bare NiAl(110), C atom (bonded to 2 H, C and S) of intact adsorbed BuSH, coverage 1.08 per nm² by r²SCAN+rVV10 => distance from C to its nearest bonded H neighbour 1.09 Å, maximum bond distance r$_{max}$(C–H) 1.10 Å, bonded C–C distance 1.52 Å, r(C-S) 1.84 Å, vertical offset Δz from the highest non-H atom of the pre-adsorption surface 3.2 Å
silicon-I, Rh$_{\mathrm{i}}$ defect, M$_{tot}$ = 2 μ_B at q = +1, M$_{tot}$ = 1 μ_B at q = 0 by HSE (remark: such energies were too low in their lab check) => classical (Franck-Condon) emission energy for radiative electron capture at charge +1 0.94 eV, vertical defect-to-conduction-band transition energy, initial charge 0 1.04 eV, vertical emission energy for radiative capture of a hole by the defect in charge state 0 0.10 eV, E$_{abs}$ for hole photoemission to the valence band from q = +1 (vertical) 0.20 eV
carbon at the Σ5 [001](310) symmetrical tilt grain boundary in fcc rhodium, 1.09 solutes per nm² of boundary by GGA-PBEsol (remark: the same calculation in r2SCAN missed its lab check) => most negative segregation energy among the sites, from the most stable site in bulk Rh (negative = attractive) -0.82 eV
Ta2Co (space group I4/mcm), r2SCAN structure by HSE06 + Boltzmann transport with a constant mean free path (remark: not checked against measurements) => transverse orbital magnetoresistance Δρ/ρ at Bλ = 100 T nm (averaged over three axes) 2.3 %, transverse orbital magnetoresistance Δρ/ρ at Bλ = 1000 T nm (averaged over three axes) 55 %, three-axis-averaged longitudinal orbital magnetoresistance at Bλ = 100 T·nm 1.2 %, three-axis-averaged longitudinal orbital magnetoresistance at Bλ = 1000 T·nm 25 %
α-cristobalite SiO2(101) with 4.9 single silanols per nm², etch step (*O)SiF3 + H2O(g) → *OH + SiF3(OH)(g) (H2O breaking the last Si-O back bond; once the site has reacted with 2 HF), 1.63 nm² cell by ωB97M-V//r²SCAN+rVV10 with a CCSD(T) cluster correction (remark: not checked against measurements) => reactant adsorption energy before reaction (negative means binding) -0.61 eV, energy change of reaction, separated reactants to products after desorption 0.24 eV, energy of the adsorbed product state with respect to the separated reactants -0.22 eV, energy change on desorption of the gaseous product 0.45 eV
the aqueous cleavage of the Si-N bond of Si(NH2)2F-NHSiH3 (a cluster model of silicon nitride) by H2F3⁻, 3 further explicit waters, etchant at 1 mol/L, associative path by PBE0-D3(BJ)/SMD//B3LYP-D4 (remark: this method missed its lab check; the change with temperature is unreliable; probably overstates the barrier, as another protonated group would leave first; ωB97M-V's Si-N barriers are far below those from measured etch rates) => log10(k$_{Eyring}$/s⁻¹) per bond at 80 °C with 1 mol/L etchant 5.6
α-As2Te3 (space group C2/m), F on Te's site, on the 4i site with 3 As neighbours at a mean 2.82 Å by DD-RSH-CAM (remark: spin-orbit coupling matters here, and is left out; this method missed its lab check) => (+1/-1) thermodynamic transition level above the valence band edge 0.45 eV, (+1/-1) thermodynamic transition level below the conduction band edge 0.15 eV
ferroelectric orthorhombic hafnium dioxide, N$_{\mathrm{O}}$ defect, 4a site coordinated by 3 Hf and 1 O, average neighbour distance 2.21 Å, with elemental reservoirs by HSE (remark: an unsure finite-size correction; not checked against measurements) => E$_{form}$ at the VBM (q = +5) -0.59 eV
InGaZnO$_4$ (amorphous, quench rate = 270 K/ps), O atom (bonded to 2 Ga and 1 Zn; 3.63 Å from the defect) at an O vacancy holding two H (charge +2; as one H on metal and a hydroxyl; the missing O was bonded to 2 In and 2 Zn; nearest metals Zn at 1.7 Å, Zn at 1.9 Å, In at 2.9 Å, In at 3.4 Å and Ga at 3.5 Å) by HSE06 on r²SCAN geometries (remark: such values missed their lab check; a learned potential made the glass; includes a lasting rearrangement of the glass) => ¹⁷O quadrupolar coupling constant C_Q 5.91 MHz
reaction C$_2$H$_5$* + O* → C$_2$H$_4$* + OH* on the Ru(0001) surface by harmonic transition-state theory on rev-vdW-DF2 (remark: this method missed its lab check on barriers) => lg(k$_f$/s⁻¹) at 200 °C, site-normalised, unit coverages 1.2, lg(k$_f$/s⁻¹) at 300 °C, site-normalised, unit coverages 3.2, lg(k$_f$/s⁻¹) at 400 °C, site-normalised, unit coverages 4.6, log10 of the reverse rate constant in s⁻¹ at 300 °C, per site at unit coverages 5.4
disilicon dinitride oxide (space group Cmc2$_1$), F$_{\mathrm{O}}$-V$_{\mathrm{Si}}$ complex, charge -2, spin 1/2, about C1 symmetry, nucleus: F with 1 Si at 1.58 Å, part of the defect, 3.0 Å from the atom with the most spin by HSE (remark: in a test radical the isotropic part was over 25% off the all-electron value) => smallest-magnitude principal value of the ¹⁹F hyperfine tensor 0.15 MHz, principal fluorine-19 hyperfine coupling of intermediate magnitude -10.1 MHz, ¹⁹F hyperfine A-tensor eigenvalue with the largest absolute value -11.4 MHz, core contribution to the ¹⁹F Fermi-contact hyperfine coupling -1.26 MHz
gas-phase adduct of NiCl$_2$ with CH$_3$OH preceding protonolysis to Ni(CH$_3$O)Cl and HCl, triplet state by ωB97M-V//ωB97X-D3(BJ) (remark: not checked against measurements) => enthalpy relative to the separated reactants at 298 K -94.8 kJ/mol
zirconium diboride (space group P6/mmm), structure type AlB$_2$, shear plane (11$\bar{2}$0), shear direction [0001], other σ$_{ij}$ = 0 by r²SCAN (remark: past the first instability in r2SCAN) => true (Cauchy) shear stress when sheared by 24.5% 47.1 GPa, true (Cauchy) shear stress when sheared by 28% 48.6 GPa, true (Cauchy) shear stress when sheared by 31.5% 48.3 GPa, true (Cauchy) shear stress when sheared by 35% 46.3 GPa
wurtzite AlN with a nitrogen vacancy at a 180° domain wall on the (21$\bar{3}$0) plane, IDB* wall with one kink per 2.5 unit cells, moving by kink propagation, q = +3, wall area per defect 123 Å² by PBEsol on r²SCAN+rVV10 geometries (remark: not checked against measurements; uncorrected for its images' field, which can attract the wall) => E$_a$ for the wall step through the defect, easier direction 0.228 eV, ΔE‡ of the domain-wall step through the defect, harder direction 0.229 eV, maximum cumulative energy rise as the domain wall passes the defect, easier direction 1.896 eV, overall energy barrier for the domain wall to pass the defect, harder direction 2.225 eV
N vacancy near the interface of Si$_3$N$_4$ on polar Al$_{0.25}$Ga$_{0.75}$N surfaces, 5.9 Å into the Al0.25Ga0.75N from interface 2, the N face, (000-1), of Al0.25Ga0.75N against Si3N4, total charge +2, reaction: H in the N vacancy → the vacancy + H on a nearby anion by r²SCAN (remark: one path at one site in one model; only H's modes are counted; not checked against measurements) => ZPE correction to the forward barrier (H) 0.007 eV, zero-point energy of the transition state minus that of the reactant state, with deuterium 0.005 eV, ΔZPE of the reverse barrier with hydrogen -0.158 eV, zero-point vibrational energy correction to the reverse activation barrier, deuterium isotope -0.112 eV, ΔZPE of reaction for H 0.165 eV, ZPE(final state) − ZPE(initial state), D isotope 0.117 eV
two-atom system of uncharged Hg and Tl in free space, head-on impact, CM-frame energies, lowest electronic state obtained by scalar-relativistic PBE0 (remark: not checked against measurements) => r$_{min}$ at 300 eV 1.070 Å, r$_{min}$ at 1000 eV 0.809 Å, r$_{min}$ at 3000 eV 0.605 Å
the gas-phase dissociative ionization e⁻ + RuClBr → RuCl⁺ + Br + 2 e⁻ by PBE0-D3(BJ)//ωB97X-D3(BJ) (remark: not checked against measurements) => reaction threshold energy from thermochemistry at 0 K 11.61 eV
a-Ta$_2$O$_5$ (4.7 OH/nm²), tetrakis(dimethylamido)hafnium adsorbed on a full inhibitor layer of butylphosphonic acid (bound by BuPO3H2 + OH* → PC4H10O3* + H2O; 4.7 per nm²), less one molecule per cell,, 1.27 nm² periodic slab model by transition-state theory on optB88-vdW//r²SCAN+rVV10 (remark: not checked against measurements; one patch of a glass that a learned potential made; the reference layer relaxed to a lower form; the slab has a lower form; with estimated vibrations) => Arrhenius desorption activation energy of the intact molecule at 250 °C 1.08 eV, log10 k$_{des}$ (k$_{des}$ in s⁻¹) for desorption of the intact molecule at 150 °C 6.2, log10 k$_{des}$ (k$_{des}$ in s⁻¹) for desorption of the intact molecule at 250 °C 8.7, log10 k$_{des}$ (k$_{des}$ in s⁻¹) for desorption of the intact molecule at 350 °C 10.3
beta-silicon nitride, Al$_{\mathrm{Si}}$-O$_{\mathrm{i}}$ complex, charge state 0, total spin 1/2, approximate point group C1 by DD-PBE0 on HSE06 geometries => total aluminum spin population 0.00 electrons, total nitrogen spin population 0.52 electrons, total oxygen spin population 0.47 electrons, total silicon spin population 0.02 electrons
the gas-phase dissociation Ir(EtCp)(cod)⁺ → Ir(EtCp) + cod⁺, cod: 1,5-cyclooctadiene by ωB97M-V//ωB97X-D3(BJ) (remark: not checked against measurements) => D(0 K) 7.17 eV
the aqueous conversion of [Fe(C2H7NO)(H2O)4]²⁺ (octahedral, quintet, ligand bound by 1 alcohol OH and 1 amine N, protonated at coordinated alcohol O) to [Fe(C2H7NO)(H2O)5]²⁺ (octahedral, quintet, ligand bound by 1 alcohol OH, protonated at coordinated alcohol O), balanced by liquid water; ligand, in any protonation state: ethanolamine by r²SCAN-D4/SMD//B3LYP-D4 with no outer waters (remark: not checked against measurements) => standard Gibbs free energy change at 25 °C 17.2 kJ/mol
aqueous-phase reaction between H$_2$O$_2$ and SiH(GeH$_3$)$_2$(SiH$_3$) forming H$_2$O and Si(OH)(GeH$_3$)$_2$(SiH$_3$), in pure water, 1 M undissociated molecules, continuum solvation only by LC-ωPBE-D3(BJ)/SMD//B3LYP-D4 (remark: checked against only a few measurements) => Δ$_r$G(25 °C) -395.4 kJ/mol
bare W(110), reaction C5HF6O2* + H2O → Hhfac + OH* at a full inhibitor layer of hexafluoroacetylacetone (enol) (bound by Hhfac → C5HO2F6* + ½ H2; 2.0 per nm²), 1.48 nm² cell by rev-vdW-DF2//r²SCAN+rVV10 (remark: r2SCAN+rVV10 missed its lab check on layers' densities and losses) => reaction barrier from the adsorbed state 0.60 eV, ΔE$_{TS}$ (vs. separated reactants) -0.40 eV, final-state energy with products adsorbed, relative to reactants at infinite separation -0.55 eV, ΔE$_r$ for non-interacting reactants going to non-interacting products 2.57 eV, gaseous product desorption energy 3.12 eV
the gas-phase dissociative electron attachment e⁻ + ZrCpH2 → ZrH2⁻ + Cp by r²SCAN-D4//ωB97X-D3(BJ) (remark: not checked against measurements) => reaction threshold energy from thermochemistry at 0 K 3.82 eV